| crystal | symmetry | method | small-sphere absorption in water over the 400–700 nm range [μm²/μm³] | small-sphere absorption in water over the 700–1350 nm range [μm²/μm³] |
|---|---|---|---|---|
| Ba2Mg4Sn3Ge | P-4m2 | r²SCAN | 11 | 9.4 |
| HfZrCuZn | F-43m | r²SCAN | 16 | 5.1 |
| Sc12Ni5In | Immm | r²SCAN | 18 | 5.1 |
| Ir2InGa | P4/mmm | r²SCAN | 18 | 7.7 |
| ZrNiP | P-6m2 | r²SCAN | 13 | 5.7 |
| Zr8Si | I4/mmm | r²SCAN | 14 | 4.1 |
| Sc2MoIr5B2 | P4/mbm | r²SCAN | 9.3 | 3.8 |
| Pt6Zn8Ga | R-3 | r²SCAN | 22 | 3.0 |
| La2Ni5Si4 | Fmmm | r²SCAN | 18 | 8.7 |
| Li2Ag2Au2InAl | P-4m2 | r²SCAN | 21 | 1.5 |
| KZr2Te6 | Amm2 | r2SCAN+rVV10 | 10 | 5.8 |
| Ti4NbSiSb2 | I4/mcm | r²SCAN | 15 | 5.5 |
| NbRh3In2 | P4/mmm | r²SCAN | 15 | 4.3 |
| Zr4CO | Pnc2 | r²SCAN | 16 | 6.6 |
| CaAg3Zn2 | P63/mmc | r²SCAN | 32 | 2.7 |
| RuRhSi2 | Cm | r²SCAN | 10 | 5.6 |